Computed values

Within PBEsol+D3(BJ), an atomically thin sheet of BiS3Sb (P21/m) (1-layer slab) (remark: doubtful: it includes the strain energy of another functional's geometry) is found to have a ΔH_f of -0.3 eV atom⁻¹. ilmenite-type LiNbO3 (R-3) was studied in PBE, where its ΔH_f equals -2.6 eV atom⁻¹. In the lab, LiNbO3 (hexagonal, R3c) shows a formation enthalpy of -1365.2 kJ/mol (298 K). AlNi2Y2 (Immm) was studied in PBEsol, where its ΔH_f equals -0.5 eV atom⁻¹. Within rev-vdW-DF2, GeSiW (I4mm) is found to have a ΔH_f of 0.0 eV atom⁻¹.